Computed values

TiB (Pnma), +2% biaxial strain in the (001) plane, other dimensions held; GGA-PBEsol; avg. NN distance rNN: 2.094 Å; shortest center-to-vertex distance in the Ti coordination polyhedron: 2.355 Å; longest Ti bond length in the first coordination shell: 2.534 Å
HgIn2S4 (P-42m, No. 111); r²SCAN; hole effective mass mh* harmonically averaged over directions: 0.494 m0
MgPdTe4 (P21/c, No. 14), under biaxial strain of -0.5% in the (010) plane; GGA-PBE; average volume per atom: 28.4 Å3/atom
ordered InTe0.5S0.5 (R-3m, No. 166), external pressure of 1 GPa; GGA-PBEsol; electronic density of states near the Fermi level (within about 0.2 eV): 0.458 states/eV per atom; mean carrier speed at the Fermi energy: 7.688 10⁵ m/s
ordered RuGe0.25Si0.75 (R3, No. 146); HSEsol (remark: doubtful: the step to a band edge, which was taken from another method's bands, may not hold here); calculated lowest direct band-gap energy E_dir: 0.649 eV
ordered In0.5Al0.5P0.5As0.5 (Pmm2, No. 25), -1% uniaxial deformation along [100]; PBEsol+D3(BJ); hole effective mass mh* harmonically averaged over directions: 0.179 m0
MoV3O8 (C2/m), -1.5% biaxial strain in the (001) plane; GGA-PBEsol (remark: doubtful); total energy per atom referenced to zero strain: 3.508 meV atom⁻¹; mean biaxial stress (tension positive): -3.100 GPa
CdRuP2 (R3m, No. 160), lattice fixed to that of ZnRuP2; r²SCAN; electronic density of states near the Fermi level (within about 0.2 eV): 0.796 states/eV per atom; mean carrier speed at the Fermi energy: 3.949 10⁵ m/s